First-principles data

Within G0W0 from r2SCAN + r2SCAN relaxation energies, Ti at an interstitial site in 3C-silicon carbide (F-43m) (remark: a lower state may be missing; less sure for a partly filled d or f shell; not converged with the cell's size; not checked against measurements) is found to have a (+/0) donor level above the valence band of 2.45 eV.
A Mg dopant on an Al site in α-aluminum fluoride was studied in DD-RSH-CAM (remark: a lower state may be missing; the carriers may be the host's own; a charge may not be stable; the host's gap may be too wide; this method missed its lab check), where its (+/0) donor level above the valence band equals 3.40 eV and its (+/0) donor level below the conduction band equals 12.12 eV.
A Ta dopant on a Si site in zinc-blende SiGe (an ordered alloy, in its lowest form at each charge) was studied in hybrid DFT (HSE06) (remark: not checked against measurements), where its (+/0) donor level above the valence band equals 0.09 eV, its rate of change with pressure of ET − EV for the (+1/0) level equals 89 meV/GPa and its pressure coefficient of the (+1/0) transition level relative to the conduction band, as depth below the CBM equals -107 meV/GPa.
Within hybrid DFT (HSE06), Fe at an interstitial site in B1 magnesium oxide (remark: a lower state may be missing; less sure for a partly filled d or f shell; the host's gap may be too narrow; this method missed its lab check) is found to have a (3+/2+) triple donor level above the valence band of 1.21 eV, a (3+/2+) triple donor level below the conduction band of 5.33 eV, a (2+/+) double donor level above the valence band of 3.49 eV, a (2+/+) double donor level below the conduction band of 3.05 eV, a (+/0) donor level above the valence band of 5.39 eV and a (+/0) donor level below the conduction band of 1.15 eV.